{"formula": "YRh2Sn", "sg": "No. 194", "xc": "r²SCAN+SOC", "density of states within about 0.4 eV of the Fermi level [states/eV per atom]": 0.707}
{"formula": "SrAu4As2", "sg": "No. 136", "case": "neutral Au-on-As antisite, 28-atom supercell", "xc": "r²SCAN+D3(BJ)-ATM", "density of states within about 0.4 eV of the Fermi level [states/eV per atom]": 0.263}
{"formula": "six-layer hexagonal barium ruthenate", "xc": "optPBE-vdW", "density of states within about 0.4 eV of the Fermi level [states/eV per atom]": 0.700}
{"formula": "Pd12Zn3Bi", "sg": "No. 123", "xc": "N12", "density of states within about 0.4 eV of the Fermi level [states/eV per atom]": 0.772}
{"formula": "Sr2Zn2HgAl", "sg": "No. 187", "xc": "PBEsol", "density of states within about 0.4 eV of the Fermi level [states/eV per atom]": 0.624}
{"formula": "Ba2Pt5Si", "sg": "No. 107", "xc": "rev-vdW-DF2", "density of states within about 0.4 eV of the Fermi level [states/eV per atom]": 0.385}
{"formula": "Fe4Al3B2", "sg": "No. 123", "case": "Pt substitutional on Fe (14-fold site), 1 of 16 replaced", "xc": "BLYP", "density of states within about 0.4 eV of the Fermi level [states/eV per atom]": 0.404}
{"formula": "MgZnSn", "sg": "No. 36", "case": "Cd substitutional on Zn, 1 of 8 replaced", "xc": "HSE06", "density of states within about 0.4 eV of the Fermi level [states/eV per atom]": 0.208}